crystal, symmetry, case, functional, remark, result
In2O3 with an amorphous structure, -, "H atom (neighbours In at 1.87 Å (which has 3 O), In at 2.04 Å (5 O), In at 2.41 Å (4 O); nearest O at 2.75 and 2.86 Å) at an O vacancy holding two H (charge 0; as two H on metals; the missing O was bonded to 4 In; nearest metals In at 2.1 Å, In at 2.2 Å, In at 2.4 Å, In at 2.9 Å and In at 3.9 Å)", r²SCAN, "such values missed their lab check, which had only other elements; a learned potential made the glass", quadrupole coupling C_Q of ²H 0.040 MHz; field-gradient asymmetry η 0.59
cubic diamond (C), -, "Pt_{C} defect, spin-polarized, total moment 0 μB at charge state 0 and 1 μB at charge state -1, not the lowest-energy structure but a metastable one at charge state -1", DD-r²SCAN, the spin is unsure; such values missed their lab check, emission width at 0 K (electron capture at charge 0) 0.16 eV; emission width at 0 K (hole capture at charge -1) 0.20 eV
the reaction Si2H6* → SiH3SiH2* + H* on Mo(110) precovered with 2.3 acac per nm², -, "1.75 nm² cell, acac: acetylacetonate", rev-vdW-DF2, this method missed its lab check on clean surfaces' barriers; an adsorbed state may be short-lived; the layer has a lower arrangement that the search missed; further bonds break past the saddle, reverse activation barrier from the separately adsorbed products 1.21 eV
(0001)-oriented α-Al2O3 with its surface hydroxylated to 15.3 bridging OH per nm², -, "Cl atom (bonded to Sn; accepting 2 H bonds from O; one of 2 alike) of intact adsorbed SnCl2, adsorption density 0.73 nm⁻²", r²SCAN+rVV10, -, bond length Cl-Sn 2.60 Å; shortest hydrogen-bond length from H to its acceptor (accepted from O) 2.23 Å; height above the adsorbate-free surface's top heavy atom 2.7 Å
amorphous Al2O3 on an amorphous In3GaZn2O8 substrate, -, "O atom (bonded to 1 H at 0.98 Å, 1 Ga at 1.97 Å, 1 Zn at 2.02 Å and 1 In at 2.42 Å; bonded to the added H; 1.6 Å into the amorphous In3GaZn2O8 from the interface) at an In vacancy with added H (charge +1; spin moment 1 μB; 1.6 Å into the amorphous In3GaZn2O8 from the interface) in a stack", PBEsol ΔSCF on HSE06 geometries, atoms' shifts narrowly missed their lab check; one small model of the interface; the passivant doesn't stay bonded at the defect, initial-state part of the O 1s shift (relative to the same atom without the defect) 1.56 eV; final-state (screening) part of the O 1s shift (relative to the same atom without the defect) 0.52 eV
amorphous phase of In-Ga-Zn-O with 1:1:2 cation stoichiometry, -, "Ga atom (bonded to 4 O; 3.47 Å from the defect) at an O vacancy (charge 0; the missing O was bonded to 2 In and 1 Ga; nearest metals Ga at 1.5 Å, In at 1.7 Å, In at 2.2 Å, Ga at 3.3 Å and Ga at 3.5 Å)", LAK on r²SCAN geometries, such values missed their lab check; a learned potential made the glass, quadrupole coupling C_Q of ⁷¹Ga -10.1 MHz
HfN (hafnium nitride), "Fm-3m, #225", "Rh diffusing by the vacancy mechanism, on the N sublattice, in a pair with one N vacancy", r²SCAN, this method missed its lab check, activation energy of diffusion at a fixed vacancy concentration 3.25 eV
amorphous gallium zinc oxide with an atomic Ga:Zn ratio of 1:2, -, "Zn atom (bonded to 4 O; 3.60 Å from the defect) at an O vacancy with one H 3.9 Å away (charge -1; as H on metal; the missing O was bonded to 1 Ga and 3 Zn; the metals nearest to the vacant site are Zn at 1.5 Å, Zn at 1.6 Å, Zn at 1.8 Å, Zn at 2.0 Å and Zn at 3.3 Å)", r²SCAN, "such values missed their lab check; a learned potential made the glass; metals trap two of the electrons, and in HSE06 such forms are almost never as stable as charge +1", quadrupole coupling C_Q of ⁶⁷Zn -22.0 MHz; field-gradient asymmetry η 0.64
F-43m InSb host with selenium incorporated at 1.56% of the antimony lattice positions (2.3×10²⁰ cm⁻³), -, "neutral dopants in a periodic supercell, lattice constants fixed at the undoped r2SCAN+rVV10 values, without SOC", LAK on r²SCAN geometries, the same calculation in HSE06 missed its lab check; the sampled k-points may miss some valleys, rise of the absorption edge (undoped host with as many electrons in jellium) 0.806 eV; optical effective mass (undoped host with as many electrons in jellium) 0.165 m_e; unscreened plasma energy (undoped host with as many electrons in jellium) 1.37 eV
interstitial-type O defect near the interface of a monoclinic ZrO2(001) layer on non-crystalline SiO2, -, "3.6 Å into the monoclinic ZrO2 from interface 1, bonded to 1 O + 3 Zr at charge +2, bonded to 3 Zr at charge -2, Fermi level at the VBM of monoclinic ZrO2, against O2 molecules", HISS, one site in one model; its depth differs with its charge; not checked against measurements, formation energy (charge +2) -2.47 eV; formation energy (charge +1) 0.09 eV; formation energy (charge -1) 4.93 eV
reaction 13/2 [Al(N(CH3)2)3]2(g) + 12 Ti(CH3)Cl3(g) → Ti3Al(s) + 12 Al(N(CH3)2)2(CH3)(g) + 9 TiCl4(g) + 15/2 HN(CH3)2(g) + 15/2 CH3NCH2(g), -, -, rev-vdW-DF2, "this method missed its lab check, putting depositions too far uphill", reaction free energy with each gas at 1 bar (300 °C) 3.90 eV; reaction free energy with each gas at 1 bar (400 °C) 0.84 eV
an S vacancy with added N near the interface of amorphous Al2O3 on monolayer MoS2, -, 1.5 Å into the monolayer MoS2 from interface 1, r²SCAN+rVV10, one site in one model; not checked against measurements, "passivation reaction energy (negative if exothermic) exchanging atoms with N2 molecules (Fermi level at mid-gap of monolayer MoS2) -1.34 eV; passivation reaction energy (negative if exothermic) from NH3, releasing 3/2 H2 (Fermi level at mid-gap of monolayer MoS2) -0.34 eV"
(2×1)-reconstructed silicon (100) surface with one fluorine atom bonded to each dimer atom, -, "one impact of a neutral 50 eV Ar atom, incident at 55° from the normal, on a line that passes 1.84 Å from F 1.5 Å above the top and 1.23 Å from F 1.5 Å above the top, slab at 0 K", r²SCAN+rVV10 on r²SCAN geometries, "not checked against measurements; one trajectory, not a mean", "lasting energy change (of the relaxed slab and whatever left it, at rest, over the untouched slab and the free projectile) 9.41 eV"
monoclinic HfO2 (-111) surface after fluorination (18.3 × 10¹⁴ F atoms/cm²), -, "F atom (bonded to B; one of 2 alike) of intact adsorbed BF3, adsorption density 0.76 nm⁻²", HSE06 ΔSCF on r²SCAN+rVV10 geometries, "not checked against measurements; the surface is metastable, as it has a lower form; a bond of the surface opens", core-level F 1s binding-energy shift (relative to F bonded to B in gaseous BF3) -2.05 eV
amorphous indium gallium oxide with an atomic In:Ga ratio of 1:1, -, "O atom (neighbours Ga at 1.91 Å (which has 5 O), In at 2.08 Å (5 O), In at 2.13 Å (5 O)), no defects, quench #5, broadening = 1 eV, energy calibrated to expt. ZnO peak", r²SCAN with a full core hole, such values missed their lab check; a learned potential made the glass, onset of the O K-edge absorption (where the cross-section reaches 0.25 Mb) 531.53 eV; centroid of the O K-edge absorption (over 528 to 548 eV) 538.58 eV; peak energy of the O K-edge absorption (1st of 3 peaks) 533.3 eV; peak energy of the O K-edge absorption (2nd of 3 peaks) 535.8 eV; peak energy of the O K-edge absorption (3rd of 3 peaks) 540.9 eV
unpassivated tetragonal W2N(001) slab with the β-Mo2N structure, -, "ordered monolayer of the amine C8H19N (R-NH2 → RNH2*, R = octyl)", rev-vdW-DF2, "not checked against measurements; the uncoated surface has a lower, rebuilt form; a small difference, which magnifies errors", "reaction energy per added molecule (on going from 3.64 to 5.46 per nm², negative if favourable) -1.6 eV"
amorphous Ta3N5, -, one N2 molecule, PBE0-D3(BJ) on r²SCAN+rVV10 geometries, "not checked against measurements; a learned potential made the glass; for the intact gas, which may also react with the glass", "solution energy at the lowest site (from the free gas, negative if bound, median over 5 cells) 1.08 eV"
"tetragonal (P42/nmc) phase of HfO2 doped with Ag on 6.25% of cation sites, with 4.69% of the O sites vacant for charge compensation", -, "fully relaxed Hf30Ag2O61 supercell, one special quasi-random structure", LDA, "not checked against measurements; the tetragonal cell is distorted, and is tetragonal only on average", shortest edge of the pseudocubic cell 5.035 Å; middle edge of the pseudocubic cell 5.040 Å; longest edge of the pseudocubic cell 5.075 Å
the gas-phase protolysis Sc(Me-amd)Cp2 + N2H4 → Sc(Me-amd)(NH2NH)Cp + CpH, -, "Me-amd: N,N'-dimethylacetamidinate", transition-state theory with Eckart tunneling on r²SCAN-D4//ωB97X-D3(BJ), the same calculation in ωB97M-V missed its lab check on rates, "log10 of the rate constant in cm³ molecule⁻¹ s⁻¹ (100 °C, high-pressure limit) -25.8; log10 of the rate constant in cm³ molecule⁻¹ s⁻¹ (200 °C, high-pressure limit) -23.6; log10 of the rate constant in cm³ molecule⁻¹ s⁻¹ (300 °C, high-pressure limit) -22.1; log10 of the rate constant in cm³ molecule⁻¹ s⁻¹ (400 °C, high-pressure limit) -21.0"
reaction Ru(acac)2(CO)2* + O* → Ru(acac)2(CO)* + CO2* on Ru(10-11), -, acac: acetylacetonate, RPBE//rev-vdW-DF2, this method puts whole depositions too far uphill, reaction energy (each species adsorbed separately) 0.39 eV
free h-BN monolayer in vacuum, -, "one impact of a neutral 35 eV Ar atom, incident along the normal, aimed at a point 0.1 Å from the middle of the widest gap between the top atoms, on a line that passes 1.35 Å from N at the top and 1.38 Å from B at the top, slab at 0 K", r²SCAN molecular dynamics, "one trajectory, not a mean", "kinetic energy of the atoms that stay (at the run's end, after 194 fs) 13.11 eV; gain in potential energy (at the run's end, after 194 fs) 17.54 eV; energy carried off by the damping that stands for the surrounding solid (at the run's end, after 194 fs) 2.40 eV"
"amorphous Si2N2O with 1.7 NH2, 3.4 OH and 3.4 NH per nm²", -, "etch step (*N)(*O)2Si(OH) + H2O(g) + H2O(g) → (*N)(*O)Si(OH)2 + *OH + H2O(g) (H2O breaking the Si-O back bond, with a second H2O as the proton's relay), at the Si that starts bonded to O at 1.62, O at 1.63, O at 1.63 and N at 1.71 Å, whose 1.63 Å bond breaks, 1.18 nm² cell", transition-state theory on RPBE//r²SCAN+rVV10, "r2SCAN+rVV10 missed its lab check on barriers; its edge-sharing tetrahedra may be unusually reactive; one patch of a glass that a learned potential made; one site of one small amorphous model; the surface is metastable, as it has a lower form; this method's largest rise lies between other states", "log10 of the rate constant of crossing the barrier in s⁻¹ (from the adsorbed state, 25 °C) -9.9; log10 of the rate constant of crossing the barrier in s⁻¹ (from the adsorbed state, 250 °C) -0.9; log10 of the rate constant of crossing the barrier in s⁻¹ (from the adsorbed state, 600 °C) 3.8"
amorphous indium zinc oxide with an atomic In:Zn ratio of 2:1, -, "O atom (bonded to 2 In and 2 Zn at 2.02 to 2.22 Å), no defects, quench #7", r²SCAN with semicore states, such values missed their lab check; a learned potential made the glass, quadrupole coupling C_Q of ¹⁷O 2.46 MHz
polar orthorhombic (Pca21) Hf0.25Zr0.75O2 with Ti on 6.25% of the cation sites, -, "stress-free, one quasi-random Zr23Hf7Ti2O64 cell", r²SCAN+rVV10, -, effective coordination number of O 3.4; mean bond length of O 2.129 Å